{"compound": "unsupported (111) nanosheet comprising 5 cationic layers of orthorhombic Pca21-HfO₂", "system": "P ∥ c, 4 × (O → 2 F) per face, 45 Å² cell", "method": "one-shot HSE06 on r2SCAN+rVV10 orbitals and geometries", "remark": "not checked against measurements; the k-mesh can miss a band edge", "ionisation energy (polarization's positive face) [eV]": 8.99, "ionisation energy (polarization's negative face) [eV]": 10.37, "electron affinity (polarization's positive face) [eV]": 3.54, "electron affinity (polarization's negative face) [eV]": 4.92, "calculated band gap (counting any surface states) [eV]": 5.5}
{"compound": "a free-standing (001) film of 6 cation layers cut from monoclinic (P21/c) Hf0.5Zr0.5O2", "system": "Hf and Zr in alternate planes, at -1.5% biaxial strain, bare", "method": "one-shot HSE06 on r2SCAN+rVV10 orbitals and geometries", "remark": "this method missed its lab check; the k-mesh can miss a band edge", "ionisation energy (from the bulk band edge, face with the higher vacuum level) [eV]": 8.62, "ionisation energy (from the bulk band edge, face with the lower vacuum level) [eV]": 8.50}
{"compound": "a free-standing (100) film of 6 cation layers cut from antipolar orthorhombic (Pbca) ZrO2", "system": "indexed on a 10.1 × 5.3 × 5.1 Å cell, with 1 × (O replaced by NH) on each face per 27 Å² cell", "method": "r2SCAN+rVV10", "remark": "the same calculation in HSE06 missed its lab check; sensitive to the arrangement of H; the k-mesh can miss a band edge", "ionisation energy (from the bulk band edge, mean of both faces) [eV]": 6.93}